DFT-r2SCAN predicts that Ta3WC4 (space group C2/m, monoclinic) (C2/m order with 46% unlike pairs) has a density of states within about 0.4 eV of the Fermi level of 0.250 states/eV per atom.
DFT-PBEsol predicts that Ta3Nb5C8 (space group P3m1, trigonal) has a density of states within about 0.4 eV of the Fermi level of 0.738 states/eV per atom.
AM05 gives Pb7C4Ge3 (space group R3m, rhombohedral) (at 3 GPa) a density of states within about 0.4 eV of the Fermi level of 0.371 states/eV per atom.
DFT-PBEsol predicts that PbSi5C5Sn (space group Pm, monoclinic) has a density of states within about 0.4 eV of the Fermi level of 0.182 states/eV per atom.